Computed values

| Compound | System | Functional | Remark | Result |
|---|---|---|---|---|
| amorphous phase of InGaZnO$_{4}$ (270 K/ps quench) | O atom (bonded to 1 In, 2 Ga and 1 Zn; 3.96 Å from the defect) at interstitial H (charge +1; as a hydroxyl; nearest metals Zn at 2.5 Å, Zn at 2.5 Å, In at 2.7 Å, Ga at 3.0 Å and Ga at 3.0 Å) | HSE06 on r2SCAN geometries | such values missed their lab check; a learned potential made the glass | quadrupole coupling C_Q of ¹⁷O 2.16 MHz |
| amorphous In-Zn oxide (In:Zn = 2:1) | O atom (bonded to 3 In; 2.88 Å from the defect) at interstitial H (charge +1; as a hydroxyl; nearest metals In at 2.4 Å, In at 2.7 Å, In at 2.8 Å, In at 2.9 Å and In at 3.3 Å) | DFT (r2SCAN) | such values missed their lab check; a learned potential made the glass | quadrupole coupling C_Q of ¹⁷O 3.94 MHz; field-gradient asymmetry η 0.83 |